compound & symmetry & case & theory & remark & result \\
\hline
amorphous In-Zn oxide (In:Zn = 1:5) & - & H atom (neighbours Zn at 1.66 Å (which has 3 O), Zn at 1.68 Å (3 O); nearest O at 2.56 and 2.59 Å) at interstitial H (charge -1; as H on metal; nearest metals Zn at 1.7 Å, Zn at 1.7 Å, Zn at 2.6 Å, In at 2.6 Å and In at 3.3 Å) & r2SCAN meta-GGA & such values missed their lab check, which had only other elements; a learned potential made the glass; usually not the lowest form at this charge & electric quadrupole coupling constant C_Q of the ²H nucleus -0.045 MHz; EFG tensor asymmetry 0.53 \\
hafnium(IV) silicate & I4_1/amd & N interstitial defect & HSE06 hybrid DFT & a lower state may be missing; this method missed its lab check on levels & 300 K emission peak width (FWHM) for capture of a CBM electron by the 0 charge state 0.90 eV \\
boundary diffusion of the substitutional-Cl/Ir-site-vacancy pair along the Σ3 (111) symmetric tilt boundary with [1-10] tilt axis in CsCl-type IrAl & - & - & r2SCAN meta-GGA & not checked against measurements; a lower path may exist & migration energy barrier in the [1-10] direction 3.22 eV; migration energy barrier in the [11-2] direction 3.22 eV; lowest-direction migration energy relative to bulk -1.69 eV; migration barrier in the easiest direction minus the bulk's, plus the segregation energy -4.54 eV \\
gaseous Mo(cod)(CO) & - & name: carbonyl(1,5-cyclooctadiene)molybdenum & binary-encounter-Bethe (BEB) theory on G0W0 levels//ωB97X-D3(BJ) & not checked against measurements & maximum total electron ionization cross section σ_max 33.2 Å²; electron energy E_max at peak ionization cross section 70 eV \\
carbon & Fd-3m & As interstitial defect, at the energy minimum of the migration path & DFT (PBEsol) & a rival form or path lies close; the same calculation in r2SCAN missed its lab check & relaxation volume for q = -1, E_F at the VBM 22.2 Å³; relaxation volume (charge state -1, electron reservoir at the CBM) 21.4 Å³ \\
intermediate in the aqueous cleavage of the Si-N bond of SiH(OH)2-NHSiH3 (a cluster model of silicon nitride) by HF with HCl & - & 3 further explicit waters, etchant at 1 mol/L, its parts already together, associative path; at this point: adduct & ωB97M-V/SMD//B3LYP-D4 & - & Si(central)–N(leaving) Wiberg index 0.38; IAO charge on the central Si atom 1.67 e; IAO atomic charge on the departing N atom -0.95 e; Wiberg bond order of the new Si–F bond 0.51 \\
adsorbate-free Si(111) (2×2) surface with adatoms and rest atoms & - & O atom (in C5H7O2; bonded to C, and to Si of the surface; one of 2 alike) of reacted acetylacetone (enol) (split into C5H7O2 (on Si) and H (on Si)), surface coverage 0.65 nm⁻² & r2SCAN+rVV10 & the real surface's full reconstruction is left out; other products may be lower & internuclear distance of the oxygen-carbon bond 1.31 angstrom; r(O_ads–Si_surf) 1.74 angstrom; z − z(top heavy atom of the adsorbate-free surface) 1.4 angstrom \\
non-crystalline In-Ga oxide of metal composition In:Ga = 3:1 & - & In atom (neighbours O at 2.12, 2.15, 2.21, 2.34, 2.48 and 2.61 Å; H at 1.87 Å; nearest metal In at 3.28 Å; 1.87 Å from the defect) at an O vacancy holding two H (charge 0; as two H on metals; the missing O was bonded to 3 In and 1 Ga; nearest metals In at 2.1 Å, Ga at 2.2 Å, In at 2.3 Å, In at 2.4 Å and In at 3.3 Å) & r2SCAN ΔSCF & not checked against measurements; a learned potential made the glass & core-electron binding energy shift ΔCEBE of In 3d from the In mean in the defect-free film -0.02 eV \\
amorphous Ga-Zn oxide (Ga:Zn = 1:2) & - & H atom (neighbours Zn at 1.53 Å (which has 3 O); nearest O at 2.81 and 2.86 Å) at an O vacancy holding two H (charge 0; as two H on metals; the missing O was bonded to 1 Ga and 3 Zn; nearest metals Ga at 1.8 Å, Zn at 2.1 Å, Zn at 2.2 Å, Zn at 3.1 Å and Zn at 3.2 Å) & LAK on r2SCAN geometries & such values missed their lab check, which had only other elements; a learned potential made the glass; includes a lasting rearrangement of the glass & electric quadrupole coupling constant C_Q of the ²H nucleus 0.074 MHz; EFG tensor asymmetry 0.04 \\
adsorbate-free Rh(111) & - & band of the symmetric Rh-Si stretch of SiH bonded to three Rh (one mode per cell) at the reacting site after the step SiH2Cl* → SiH2* + Cl* (earlier: SiH2Cl2 dissociates at its bond to Cl), 1.0 nm² surface cell & r2SCAN+rVV10 & such values missed their lab check in r2SCAN+rVV10; the product may have lower forms & harm. freq. 441 cm⁻¹; harmonic wavenumber after deuteration (H → D) 435 cm⁻¹ \\
the product complex of the gas-phase ligand exchange TaBr5 + GeH4 → TaHBr4 + GeH3Br & - & singlet & PW6B95-D3(BJ)//ωB97X-D3(BJ) & not checked against measurements & 298 K enthalpy referenced to the isolated reactants 17.5 kJ mol⁻¹ \\
gas-phase ligand exchange Ti(CH3)2Cp2 + SiH3N(CH3)2 → Ti(N(CH3)2)(CH3)Cp2 + SiH3CH3 & - & - & transition-state theory with Eckart tunneling on r2SCAN-D4//ωB97X-D3(BJ) & not checked against measurements & log10(k_∞/cm³ molecule⁻¹ s⁻¹) at 100 °C -40.8; log10(k_∞/cm³ molecule⁻¹ s⁻¹) at 200 °C -36.0; log10(k_∞/cm³ molecule⁻¹ s⁻¹) at 300 °C -32.8; log10(k_∞/cm³ molecule⁻¹ s⁻¹) at 400 °C -30.6 \\
4H-carborundum & - & defect pair of vanadium substituting for Si and Cl substituting for C, 4H polytype, charge +1, spin 3/2, on the quasi-cubic site of C and the quasi-cubic site of Si, about Cs symmetry, nucleus: Si with 4 C at 1.85 to 1.93 Å, 2.69 Å from the atom with the most spin & DD-PBE0 on HSE06 geometries & the isotropic part lacks core polarization & isotropic ²⁹Si hyperfine parameter A_iso -11.7 MHz; A_dip(²⁹Si) (A∥ = A_iso + 2A_dip) -0.48 MHz \\
zircon (ZrSiO4) & - & Re substituting for Si & DD-RSH-CAM & spin-orbit coupling matters here, and is left out; less sure for a partly filled d or f shell & E(0/-) - E_VBM 6.11 eV; E_CBM - E(0/-) 1.89 eV; E(-/3-) - E_VBM 6.82 eV; E_CBM - E(-/3-) 1.18 eV \\
rutile germanium(IV) oxide & - & Hg substituting for Ge, charge 0, spin 1, about D2h symmetry, nucleus: Hg with 6 O at 2.06 to 2.08 Å, part of the defect and with the most spin & PBEsol on HSE06 geometries & the isotropic part lacks core polarization & ¹⁹⁹Hg isotropic hyperfine coupling constant A_iso -472 MHz; anisotropic ¹⁹⁹Hg hyperfine constant b (A∥ = a + 2b) -18.6 MHz \\
gas-phase abstraction Si(CH3)3(N(CH3)2) + NH2 → Si(CH2)(CH3)2(N(CH3)2) + NH3 & - & - & ωB97X-D3(BJ) & - & molar activation entropy from infinitely separated reactants along the doublet reaction path at 1 bar and 298 K -141.1 J/(mol K); ZPVE term in the enthalpy barrier for the doublet channel with respect to infinitely separated reactants -2.0 kJ mol⁻¹ \\
amorphous In-Ga-Zn-O (In:Ga:Zn = 2:3:1) & - & O atom (bonded to 3 Ga; 3.69 Å from the defect) at interstitial H (charge +1; as a hydroxyl; nearest metals Ga at 2.3 Å, Ga at 2.5 Å, Ga at 2.5 Å, Ga at 2.9 Å and Zn at 3.0 Å) & HSE06 on r2SCAN geometries & such values missed their lab check; a learned potential made the glass; includes a lasting rearrangement of the glass & nuclear quadrupole coupling constant C_Q of ¹⁷O 5.66 MHz \\
reaction H2O* + Cl* → HCl* + OH* on Ni/Si-terminated NiSi(010) (axes b < a < c) & - & - & rev-vdW-DF2 & this method missed its lab check; the top lies below the separated reactants or products & activation energy E_a (reference: reactants adsorbed separately) 0.41 eV \\
adsorbate-free Ru(0001) & - & band of the symmetric Mo-Cl stretch of Cl bonded to Mo and Ru (one mode per cell) at the reacting site after the step MoCl3* → MoCl2* + Cl* (earlier: MoCl5 dissociates at its bond to Cl, then the fragment gives Cl to the face), 1.0 nm² surface cell & DFT (PBEsol) & other bonds also changed, which the equation doesn't show; the product may have lower forms & bond length averaged over the stretching bonds 2.337 angstrom \\
gaseous Ga(tBu) & - & name: (tert-butyl)gallium & G0W0@ωB97X-D3(BJ)//ωB97X-D3(BJ) & not checked against measurements & binding energy of occupied level 2 counted down from the HOMO, degenerate levels counted once 11.6 eV; binding energy of occupied level 3 counted down from the HOMO, degenerate levels counted once 11.7 eV; binding energy of occupied level 4 counted down from the HOMO, degenerate levels counted once 13.1 eV; binding energy of occupied level 5 counted down from the HOMO, degenerate levels counted once 13.6 eV; binding energy of occupied level 6 counted down from the HOMO, degenerate levels counted once 14.9 eV; binding energy of occupied level 7 counted down from the HOMO, degenerate levels counted once 15.6 eV \\
porous organosilicate glass (SiCOH) with a CH3:Si ratio of 2:3 (Si27C18O45H54 model) & - & reaction Si-CH3 + HBr → Si-Br + CH4 of one molecule with one Si-CH3 bond, single site chosen for a low-energy transition state: bond length 1.84 Å, Si under attack with 3 O and 1 C neighbors, departing C with 3 H and 1 Si neighbors and angles to the bond of 111°, 111° and 111° & r2SCAN on r2SCAN+rVV10 geometries & barely checked against measurements; the glass is a bond-switching model; probably about 0.2 eV too low, to judge by coupled cluster on molecules & energy of the activated complex relative to the free gas and the bare glass 1.49 eV; E_a (from the molecule's lowest state next to the bond) 1.71 eV \\
the reaction Ta(CH3)3Cl2* → Ta(CH2)(CH3)2Cl2* + H* on Si-terminated TaSi2(10-12) precovered with 3.9 N(CH3)2 per nm² & - & 1.53 nm² cell & rev-vdW-DF2 & this method missed its lab check on clean surfaces' barriers; the surface itself rearranges; the layer rearranges into a higher form than its reference, and a lower one may exist; getting through the layer probably has a higher barrier & E_a from the adsorbed reactant 1.68 eV; E_a,app (from the gas-phase reactant) 1.20 eV \\
rutile TiO2 with 2 La for Ti and 2 interstitial Li in 8 formula units & - & lowest arrangement found, stress-free, space group P1 & r2SCAN+rVV10 & not checked against measurements; the rutile cell is partly reconstructed; another form of the cell is lower in this method & proportion of the valence band edge derived from oxygen states 0.96; Ti character of the CBM 0.93; O character of the CBM 0.06 \\
pre-reaction complex of the gas-phase oxidative addition RhCl(CO)2 + H2S → RhH(SH)Cl(CO)2 & - & spin singlet & ωB97X-D3(BJ) & - & S-H internuclear distance for the bond broken in going from reactants to products 1.35 angstrom; Mayer bond order of the S–H bond broken in the reaction 0.94; r_Rh–S (bond formed during the reaction) 2.39 angstrom; MBO of the Rh–S bond that forms in the reaction 0.56; r_Rh–H (bond formed during the reaction) 2.85 angstrom; MBO of the Rh–H bond that forms in the reaction 0.00 \\